[BEEF-vdW] Cu₂FeI₄ (space group I4̄2m): magnetic moment per atom = 0.00 μB per atom
[PET-OMAD-S (machine-learned potential)] Cs₂PtS₂ (space group Immm): G_Hill = 17.59 GPa, Hill-averaged Young's modulus = 45.30 GPa, Poisson's ratio (Voigt–Reuss–Hill average) = 0.288, longitudinal wave velocity of the polycrystalline aggregate = 3.073 km/s, polycrystalline shear wave velocity = 1.677 km/s, elastic Debye temperature θD = 183.6 K